Calculated properties

formula & system & theory & result \\
\hline
gaseous Co(SiH3)(CO)3⁻ & doublet, anion of: tricarbonyl(silyl)cobalt & ωB97X-D3(BJ) & Co-Si distance 2.269 Å; Co-C distance (center to ligand) 1.766 Å; C-Co-C angle 120 degrees; C-Co-Si angle 90 degrees \\
gaseous Co(SiCl3)(CO)2⁺ & doublet, cation of: dicarbonyl(trichlorosilyl)cobalt & ωB97X-D3(BJ) & Co-Si distance 2.211 Å; shortest Co-C distance (center to ligand) 1.821 Å; longest Co-C distance (center to ligand) 1.968 Å; C-Co-C angle 104 degrees; smallest C-Co-Si angle 95 degrees; largest C-Co-Si angle 161 degrees \\